First-principles data

Crystal & Symmetry & Method & Mean separation ⟨d⟩ between cadmium and its 3 closest neighbors [Å] \\
\hline
Ba4Pt4Zn3Cd & Imm2 & DFT (r2SCAN) & 2.711 \\